Co8NbAl2W in P3m1, #156 / DFT-r2SCAN / calculated band gap Eg: 0.0 eV
Ti2HfSr3O9 in P4/mmm, #123 / DFT-HSE06 / calculated band gap Eg: 3.2 eV
HfTiN2 in P4/mmm / HSE03 / calculated band gap Eg: 0.0 eV
ordered Al0.5In0.5N in R-3m, #166, +0.75% uniaxial strain along [0001] / HSE06@PBE / calculated band gap Eg: 3.2 eV [observed: Al0.5In0.5N (alloy, wurtzite, P63mc): optical gap = 2.56 eV (film, sputtered on sapphire, degenerate n-type 10^20-10^21 cm-3, Burstein-Moss shifted)]
HfAl2SrO6 in R32, #155 / DFT-r2SCAN / calculated band gap Eg: 4.3 eV
SnGeSiN4 in Pm / HSE06@PBE / calculated band gap Eg: 3.1 eV
TiSi3O8 in P-4, #81 / DFT-PBE / calculated band gap Eg: 4.4 eV
SnPbAs2 in R3m, #160 / DFT-PBEsol / calculated band gap Eg: 0.0 eV
ordered Sc0.75Al0.25N in Cmmm, #65, +1.6% biaxial strain in the (001) plane, other dimensions held / HSEsol / calculated band gap Eg: 1.3 eV
InTlN2 in P3m1, #156, -1% biaxial strain in the (10-10) plane / DFT-PBE / calculated band gap Eg: 0.0 eV
InNa3F6 in Fm-3m, #225 / HSE06@PBE / calculated band gap Eg: 7.0 eV
Cu2SeSO8 in Amm2, -3% biaxial strain in the (001) plane, other dimensions held / DFT-PBEsol / calculated band gap Eg: 0.0 eV
α-GeSe, +2% biaxial strain in the (100) plane / rVV10 / calculated band gap Eg: 0.9 eV [observed: unstrained GeSe (orthorhombic, Pnma): band gap = 1.16 eV]
Au2Na4CSe in Amm2, #38 / PW91 / calculated band gap Eg: 0.0 eV
Pb2Na2Cl3I3 in P-4m2, #115, at 1 GPa / DFT (LDA) / calculated band gap Eg: 1.3 eV
Ga2In2P2SbAs in P1, #1 / PBE0 / calculated band gap Eg: 1.3 eV
wurtzite MgTe, -3.6% biaxial strain in the (0001) plane, other dimensions held / GW (G0W0@PBEsol) / calculated band gap Eg: 3.9 eV [observed: unstrained MgTe (β, wurtzite, P63mc): band gap = 3.49 eV (direct)]
Bi6SSe4Te4, isolated sheet / PBEsol0 / calculated band gap Eg: 1.9 eV
MgBi2SnO6 in Cm, at 2.5 GPa / DFT-HSE06 (remark: doubtful: the step to a band edge, which was taken from another method's bands, may not hold here) / calculated band gap Eg: 4.1 eV
Ge4SSe2Te in Pm, #6, Pm order with 22% unlike pairs / PBE0@PBE / calculated band gap Eg: 1.6 eV
SnSiO4 in I-4 / revPBE / calculated band gap Eg: 3.0 eV
Sb2Se2Te, isolated sheet / DFT-PBE / calculated band gap Eg: 0.7 eV
Pb4SSeTe2 in Pm, #6 / HSE06@PBE / calculated band gap Eg: 0.8 eV
NiFeB2 in Pmn2_1, #31, -1.5% uniaxial strain along [100] / DFT (LDA) / calculated band gap Eg: 0.0 eV